We ran DFT-r2SCAN on an H on metal at an O vacancy holding one H (charge -1; with two electrons trapped on metals) in amorphous oxide of In and Zn in the atomic ratio 1:2 (remark: such values missed their lab check, which had only other elements; a learned potential made the glass; most sites may ionize in a larger cell; most sites are probably less stable than at charge +1) and found that its magnitude of the ²H NQCC C_Q, 4-site average is 0.048 MHz, its min abs(C_Q) for ²H over 4 sites is 0.037 MHz, its highest absolute value of C_Q(²H) across 4 sites is 0.060 MHz and its variability (1 SD) in the magnitude of the ²H QCC (C_Q) across 4 sites is 0.012 MHz. We ran LAK on r2SCAN geometries on an H on metal at interstitial H (charge -1) in amorphous oxide of In and Zn in the atomic ratio 5:1 (remark: such values missed their lab check, which had only other elements; a learned potential made the glass; some sites include a lasting rearrangement of the glass; most sites probably have a lower form) and found that its magnitude of the ²H NQCC C_Q, 8-site average is 0.048 MHz, its min abs(C_Q) for ²H over 8 sites is 0.028 MHz, its highest absolute value of C_Q(²H) across 8 sites is 0.074 MHz and its variability (1 SD) in the magnitude of the ²H QCC (C_Q) across 8 sites is 0.013 MHz. We ran LAK on r2SCAN geometries on an H on metal at an O vacancy holding one H (charge +1) in amorphous mixed oxide of indium, gallium and zinc in the atomic proportions 3:1:1 (remark: such values missed their lab check, which had only other elements; a learned potential made the glass; some sites include a lasting rearrangement of the glass) and found that its magnitude of the ²H NQCC C_Q, 12-site average is 0.054 MHz, its min abs(C_Q) for ²H over 12 sites is 0.016 MHz, its highest absolute value of C_Q(²H) across 12 sites is 0.085 MHz, its variability (1 SD) in the magnitude of the ²H QCC (C_Q) across 12 sites is 0.018 MHz, its size of the quadrupole coupling C_Q of ²H (mean over the 3 sites where it's bonded to 2 In) is 0.065 MHz and its size of the quadrupole coupling C_Q of ²H (mean over the 4 sites where it's bonded to 1 In and 1 Ga) is 0.054 MHz. When an H on metal at an O vacancy holding one H (charge +1) in amorphous oxide of Ga and Zn in the atomic ratio 2:1 is calculated with LAK on r2SCAN geometries (remark: such values missed their lab check, which had only other elements; a learned potential made the glass; some sites include a lasting rearrangement of the glass), the magnitude of the ²H NQCC C_Q, 6-site average is 0.076 MHz, the min abs(C_Q) for ²H over 6 sites is 0.055 MHz, the highest absolute value of C_Q(²H) across 6 sites is 0.099 MHz and the variability (1 SD) in the magnitude of the ²H QCC (C_Q) across 6 sites is 0.015 MHz.